{"compound": "Sc6TiS8", "space_group": "Fm-3m", "method": "r²SCAN", "density of states at the Fermi level [per eV per atom]": 0.41}